Computed values

wurtzite ZnO (P63mc) by DFT-r2SCAN => calculated density 5.72 g/cm³, energy relative to competing phases -971 meV/atom, cohesive energy 3.79 eV atom⁻¹ [observed: density = 5.6 g/cm³ (zincite, synthetic), cohesive energy = 174 kcal/mol]
trigonal MgGeTeO6 (P321), temperature: 300 by Boltzmann equation in PET-MAD, on a structure that the potential relaxed and DFT didn't => average κ_L at room temperature (MLIP, BTE) 12.53 W/m-K, phonon thermal conductivity in the direction of highest conductivity at room temperature from Boltzmann transport calculations with an ML potential 14.46 W/m-K, lowest directional lattice thermal conductivity at room temperature from the Boltzmann transport equation with a machine-learning interatomic potential 11.57 W/m-K, highest-to-lowest directional ratio of lattice thermal conductivity κ_l at room temperature obtained by solving the BTE with a machine learning potential (MLP) 1.25, average isotopically pure lattice thermal conductivity at room temperature (BTE, machine-learning potential) 12.87 W/m-K, mode-averaged relative phonon linewidth ⟨Γ/ω⟩ (MLFF + BTE, 300 K) 1.00 %